Calculated properties

According to r2SCAN+U, FeV₃(PO₄)₆ (R3, no. 146) has a mean Bader basin volume (Fe) of 7.3 Å³, a mean Bader basin volume (V) of 6.1 Å³, a mean Bader basin volume (P) of 2.8 Å³ and a mean Bader basin volume (O) of 15.5 Å³.